Calculated properties

[r²SCAN on r²SCAN+rVV10 geometries] SiO2 glass, one Ne atom (remark: not checked against measurements; a learned potential made the glass): barrier to permeation (highest point of the easiest path through the glass, relative to the free gas, median over 5 cells) = 0.36 eV, barrier to diffusion (highest point of the easiest path through the glass, relative to the lowest site, median over 5 cells) = 0.43 eV